Computed values

Compound  Theory  Remark  Acceptor ionisation energy [eV]
crystal of GeO$_{2}$ grown under hydrogen at 10^−0.5 bar, anion share 0.9 and a temperature of 700 °C, with aluminum doping of 10^18.3 per cm³  VASP (PBEsol with hybrid band edges)  hydrogen from H2 or its compound with the anion, whichever gives it the lower chemical potential  0.313